Q: What does DFT-LDA give for the (10-10) surface of Zr3CN2 (P-3m1) (5.6 Å film) (remark: doubtful: it includes the strain energy of another functional's geometry)?
A: The surface energy σ is 3.2 J/m².

Q: What does SevenNet-0 (machine-learned potential) give for AlGaCoRu (110) (P4mm) (6.3 Å film)?
A: The surface energy σ is 1.9 J/m².

Task: estimate the DFT-LDA result for Pt3S2Se4 (010) (C2/m) (5.6 Å film) (remark: doubtful: it includes the strain energy of another functional's geometry).
Answer: surface energy σ 1.3 J/m²

Task: estimate the DFT (PBEsol) result for zirconium nitride fluoride (110) (F-43m) (5.5 Å film).
Answer: surface energy σ 1.2 J/m²

Task: estimate the PET-MAD-S 1.6 (machine-learned potential) result for alpha-disodium disulfide (10-10) (11.1 Å film).
Answer: surface energy σ 0.5 J/m²

Q: What does DFT (PBE) give for the (100) surface of PdPt (P4/nmm) (4.1 Å film) (remark: doubtful: it includes the strain energy of another functional's geometry)?
A: The surface energy σ is 1.8 J/m².

Task: estimate the r2SCAN meta-GGA result for WZ indium monophosphide (11-20) (10.4 Å film).
Answer: surface energy σ 0.7 J/m²
In the lab, InP (F-43m) shows a surface energy of 0.86 J/m² ((110) face, fracture surface energy).

Q: What does DFT (PBE) give for the (0001) surface of ilmenite-type LiNbO3 (R-3) (4.7 Å film) (remark: doubtful: it includes the strain energy of another functional's geometry)?
A: The surface energy σ is 0.3 J/m².

Q: What does WC give for GaIn2NAs2 (100) (Imm2) (5.9 Å film) (remark: doubtful: it includes the strain energy of another functional's geometry)?
A: The surface energy σ is 0.6 J/m².

Q: What does MACE-MPA-0 (machine-learned potential) give for ditantalum pentoxide (010) (Cmmm) (19.7 Å film)?
A: The surface energy σ is 0.7 J/m².

Task: estimate the MACE-MPA-0 (machine-learned potential) result for RuZrN2 (11-20) (R-3m) (9.9 Å film).
Answer: surface energy σ 1.4 J/m²

Q: What does DFT-LDA give for Ti3Pb (0001) (P63/mmc) (9.4 Å film)?
A: The surface energy σ is 1.6 J/m².

Task: estimate the RPBE result for ordered TiGa0.5Al0.5 (110) (Pmmm) (6.9 Å film) (remark: doubtful: it includes the strain energy of another functional's geometry).
Answer: surface energy σ 1.5 J/m²

Task: estimate the DFT (PBEsol) result for hexagonal cadmium(II) telluride (10-10) (4.0 Å film).
Answer: surface energy σ 0.2 J/m²

Task: estimate the DFT-LDA result for the (001) surface of B20 NiSi (P213) (4.5 Å film) (remark: doubtful: it includes the strain energy of another functional's geometry).
Answer: surface energy σ 1.5 J/m²

Task: estimate the DFT (PBEsol) result for Ni2KSe2 (100) (I4/mmm) (7.7 Å film).
Answer: surface energy σ 0.4 J/m²

Task: estimate the MACE-MPA-0 (machine-learned potential) result for MnLaSi (100) (P4/nmm) (8.0 Å film).
Answer: surface energy σ 0.8 J/m²

Task: estimate the SevenNet-0 (machine-learned potential) result for AlGaInAs3 (11-20) (P3m1) (6.2 Å film).
Answer: surface energy σ 0.5 J/m²

Task: estimate the DFT (PBEsol) result for the (010) surface of TiMo2 (P21/m) (4.4 Å film).
Answer: surface energy σ 2.7 J/m²

Task: estimate the MACE-MPA-0 (machine-learned potential) result for NiPdCoMn (110) (Pmm2) (4.2 Å film).
Answer: surface energy σ 1.5 J/m²

Task: estimate the DFT (PBEsol) result for the (001) surface of ferruccite (NaBF4) (Cmcm) (13.7 Å film).
Answer: surface energy σ 0.1 J/m²

Q: What does DFT (PBEsol) give for Al3Ni2Co (10-10) (P-3m1) (14.0 Å film)?
A: The surface energy σ is 2.2 J/m².

Q: What does MACE-MPA-0 (machine-learned potential) give for hexagonal cadmium monosulfide (11-20) (8.3 Å film)?
A: The surface energy σ is 0.3 J/m².

Q: What does vdW-DF give for NbTiO4 (100) (Cmmm) (6.6 Å film) (remark: doubtful: it includes the strain energy of another functional's geometry)?
A: The surface energy σ is 0.5 J/m².

Q: What does WC give for the (100) surface of In2PAs (Pmn21) (6.4 Å film) (remark: doubtful: it includes the strain energy of another functional's geometry)?
A: The surface energy σ is 0.6 J/m².

Q: What does AM05 give for ordered RuGe0.5Si0.5 (001) (P21) (14.5 Å film) (remark: doubtful: it includes the strain energy of another functional's geometry)?
A: The surface energy σ is 2.5 J/m².

Q: What does DFT (PBEsol) give for the (100) surface of TaWO4 (Cmmm) (10.5 Å film)?
A: The surface energy σ is 1.6 J/m².

Task: estimate the DFT (PBE) result for the (110) surface of HgTe (F-43m) (11.8 Å film).
Answer: surface energy σ 0.1 J/m²

Q: What does MACE-MPA-0 (machine-learned potential) give for the (11-20) surface of BaHfO2 (R3m) (3.7 Å film)?
A: The surface energy σ is 0.0 J/m².

Q: What does DFT (PBE) give for the (010) surface of Li2TaNbO6 (Amm2) (10.0 Å film)?
A: The surface energy σ is 0.2 J/m².

Q: What does PET-OMat-S (machine-learned potential) give for the (110) surface of RuGe (Pm-3m) (8.6 Å film)?
A: The surface energy σ is 1.2 J/m².

Task: estimate the DFT (PBEsol) result for ordered Hf0.5Ti0.5Si (100) (Pmn21) (5.5 Å film).
Answer: surface energy σ 2.1 J/m²